| formula | system | functional | remark | Fermi-level-independent charge state in the band gap of amorphous InGa3Zn2O8 [e] |
|---|---|---|---|---|
| interstitial Ga near the interface of amorphous Al2O3 on amorphous InGa3Zn2O8 | 2.3 Å into the amorphous InGa3Zn2O8 from interface 1, bonded to 4 O at charge +3 | r2SCAN | one site in one model; shallow levels aren't counted; includes a wider rearrangement of the stack | 3 |